Computed values

Formula, System, Method, Remark, Result
amorphous SiO2 with one OH group to six Si (modelled as Si36O75H6), "reaction Si-OH + CH3OH → Si-OCH3 + H2O of one molecule with one Si-OH bond, at one 1.61 Å bond picked for a low transition state, with the attacked Si bonded to 4 O, and the leaving O to 1 H and 1 Si at an angle of 121° to the bond, before the molecule comes", r2SCAN+rVV10, the glass is a bond-switching model, net charge on the attacked Si by Bader partitioning 3.25 e; partial charge (Bader) on the leaving O -1.47 e
glassy Si₂N₂O, "reaction Si-O + H2S → Si-SH + H-O of one molecule with one Si-O bond, product state for one representative 1.64 Å bond, attacked Si coordinated to 1 O and 3 N, leaving O coordinated to 2 Si at 114° to that bond", r2SCAN+rVV10, a learned potential made the glass; other bonds change too; the attacked bond doesn't fully break, net charge on the attacked Si by Bader partitioning 3.06 e; partial charge (Bader) on the leaving O -1.58 e; Bader charge on the S atom of the molecule -0.68 e; Bader charge of the transferred hydrogen 0.68 e
amorphous ZrSiO4, "reaction Si-O + H2 → Si-H + H-O of one molecule with one Si-O bond, at one 1.67 Å bond picked for a low product, with the attacked Si bonded to 4 O, and the leaving O to 1 Si and 2 Zr at angles of 98° and 105° to the bond, with the molecule beside it, before it reacts", r2SCAN+rVV10, a learned potential made the glass, net charge on the attacked Si by Bader partitioning 3.22 e; partial charge (Bader) on the leaving O -1.48 e; net atomic charge of the molecule's attacking H from Bader analysis -0.01 e; Bader charge of the transferred hydrogen 0.02 e
borophosphosilicate glass with three B and two P to 14 Si (modelled as Si28B6P4O75), "reaction Si-O + CH3OH → Si-OCH3 + H-O of one molecule with one Si-O bond, at one 1.6 Å bond picked as typical, with the attacked Si bonded to 4 O, and the leaving O to 2 Si at an angle of 138° to the bond, before the molecule comes", r2SCAN+rVV10, the glass is a bond-switching model, net charge on the attacked Si by Bader partitioning 3.26 e; partial charge (Bader) on the leaving O -1.63 e
"SiOCN (amorphous, 11 at% H, model formula Si₄₀O₄₀N₁₈C₁₀H₁₄)", "reaction Si-O + HCl → Si-Cl + H-O of one molecule with one Si-O bond, product structure, for one Si–O bond (1.62 Å, Si–O–Si angle 111°) chosen for a low-lying TS, with 3 O and 1 N around the attacked Si and 2 Si around the leaving O", r2SCAN+rVV10, the glass is a bond-switching model; the attacked bond doesn't fully break, net charge on the attacked Si by Bader partitioning 3.18 e; partial charge (Bader) on the leaving O -1.50 e; Bader charge on the Cl atom of the molecule -0.76 e; Bader charge of the transferred hydrogen 0.64 e
Si₅₂N₅₆H₁₆ supercell representing Si-rich amorphous SiN:H with 13 at% H, "reaction Si-H + H2 → Si-H + H2 of one molecule with one Si-H bond, at one 1.5 Å bond picked for a low transition state, with the attacked Si bonded to 1 H, 1 N and 2 Si, and the leaving H to 1 Si, before the molecule comes", r2SCAN+rVV10, the glass is a bond-switching model, net charge on the attacked Si by Bader partitioning 1.41 e; partial charge (Bader) on the leaving H -0.65 e
"SiOₓ (amorphous, x = 1.5, cell formula Si₄₄O₆₆)", "reaction Si-Si + H2 → Si-H + H-Si of one molecule with one Si-Si bond, at one 2.41 Å bond picked as typical, with the attacked Si bonded to 4 Si, and the leaving Si to 2 O and 2 Si at angles of 102°, 110° and 118° to the bond, before the molecule comes", r2SCAN+rVV10, the glass is a bond-switching model, net charge on the attacked Si by Bader partitioning 0.24 e; partial charge (Bader) on the leaving Si 1.77 e